PBEsol+DMFT gives the Mn2Fe2PdNi3(110) surface (space group P4/mmm, tetragonal) (5.6 Å film) a computed band gap of 0.0 eV. AM05 gives Mg2CdZnO4 (space group Pm, monoclinic) a computed largest energy gap near the Fermi level of 1.253 eV and a computed electronic gap between occupied and empty levels of 1.253 eV. r2SCAN meta-GGA predicts that a neutral vacant S site (site 1 of 4) in CdZn3S4 (space group R3m, rhombohedral) (32-atom cell) has a mean outward displacement of first-shell atoms from the defect site of -0.188 Å and a largest displacement of a host atom of 0.652 Å. r2SCAN meta-GGA gives Ni substituting for Zn (next to 4 Au and 4 Zn) in ZrAuZn2 (space group F-43m) (1 in 16) an average DOS within approximately ±0.4 eV of the Fermi level of 0.275 states/eV per atom.